{"formula": "Pd₂Sn₃", "sg": "P6₃/mmc", "xc": "r2SCAN", "D(EF) with spin-orbit interaction [per eV per atom]": 0.30}
{"formula": "Sr₃ZnSn₃", "sg": "C2/m", "xc": "r2SCAN", "D(EF) with spin-orbit interaction [per eV per atom]": 0.18}
{"formula": "SrPd₂Pt", "sg": "R3̄m", "xc": "r2SCAN", "D(EF) with spin-orbit interaction [per eV per atom]": 0.74}
{"formula": "Ti₈PtAg₃", "sg": "P4/mmm", "xc": "r2SCAN", "D(EF) with spin-orbit interaction [per eV per atom]": 0.52}